Compound	Case	Method	Remark	Result
bare TiN(100)	ordered monolayer of C6H6O (R-OH → RO* + ½ H2, R = phenyl)	optB88-vdW on rev-vdW-DF2 geometries	not checked against measurements; a small difference, which magnifies errors	differential reaction energy per molecule from 3.74 to 4.48 molecules/nm² (negative = favorable) -1.7 eV
bare GaN(10-10)	ordered monolayer of the phosphonic acid C6H2F5O3P (R-PO(OH)2 → RPO3H* + H*, R = pentafluorophenyl, H* on a surface anion)	BEEF-vdW on rev-vdW-DF2 geometries	not checked against measurements; a small difference, which magnifies errors; at one density or more, protons moved, so the layer isn't quite the equation's product	differential reaction energy per molecule from 2.43 to 3.04 molecules/nm² (negative = favorable) -5.8 eV; differential reaction energy per molecule from 3.04 to 4.06 molecules/nm² (negative = favorable) -0.5 eV
bare Rh(111) substrate	ordered monolayer of the thiol C11H24OS (R-SH → RS* + ½ H2, R = 11-hydroxyundecyl)	r2SCAN+rVV10 on rev-vdW-DF2 geometries	not checked against measurements; a small difference, which magnifies errors	differential reaction energy per molecule from 4.02 to 4.60 molecules/nm² (negative = favorable) -2.9 eV; differential reaction energy per molecule from 4.60 to 5.36 molecules/nm² (negative = favorable) -1.3 eV
bare Co(0001) substrate	ordered monolayer of the carboxylic acid C13H10O2 (R-COOH → RCOO* + ½ H2, R = biphenyl-4-yl)	r2SCAN+rVV10 on rev-vdW-DF2 geometries	not checked against measurements; a small difference, which magnifies errors	differential reaction energy per molecule from 3.17 to 3.81 molecules/nm² (negative = favorable) -2.5 eV; differential reaction energy per molecule from 3.81 to 4.76 molecules/nm² (negative = favorable) -2.0 eV
bare tetragonal SrTiO3(001), TiO2-ended	ordered monolayer of the thiol C6H6S (R-SH → RS* + H*, R = phenyl, H* on a surface anion)	rev-vdW-DF2	not checked against measurements; a small difference, which magnifies errors	differential reaction energy per molecule from 2.20 to 3.30 molecules/nm² (negative = favorable) -1.0 eV
unmodified MgO (100) surface	ordered monolayer of the phosphonic acid C6H7O3P (R-PO(OH)2 → RPO3H* + H*, R = phenyl, H* on a surface anion)	r2SCAN+rVV10 on rev-vdW-DF2 geometries	not checked against measurements; a small difference, which magnifies errors; at one density or more, protons moved, so the layer isn't quite the equation's product; at one density or more, the molecules pull a cation off the surface, and may etch it	differential reaction energy per molecule from 3.25 to 3.79 molecules/nm² (negative = favorable) -5.1 eV; differential reaction energy per molecule from 3.79 to 4.55 molecules/nm² (negative = favorable) -3.6 eV
bare (0001) surface of α-Al2O3	ordered monolayer of the phosphonic acid C11H26NO3P (R-PO(OH)2 → RPO3H* + H*, R = 11-aminoundecyl, H* on a surface anion)	optB88-vdW on rev-vdW-DF2 geometries	not checked against measurements; a small difference, which magnifies errors; at one density or more, protons moved, so the layer isn't quite the equation's product; at one density or more, includes a rearrangement of the surface	differential reaction energy per molecule from 2.56 to 3.41 molecules/nm² (negative = favorable) -3.0 eV; differential reaction energy per molecule from 3.41 to 5.11 molecules/nm² (negative = favorable) -4.7 eV
bare W(110) substrate	ordered monolayer of the thiol C7H8S (R-SH → RS* + ½ H2, R = benzyl)	optB88-vdW on rev-vdW-DF2 geometries	not checked against measurements; a small difference, which magnifies errors	differential reaction energy per molecule from 3.54 to 4.04 molecules/nm² (negative = favorable) -1.7 eV; differential reaction energy per molecule from 4.04 to 4.72 molecules/nm² (negative = favorable) -3.4 eV